wurtz-stannite Ag2CdS4Si
functional: r2SCAN
ε(0): 8.8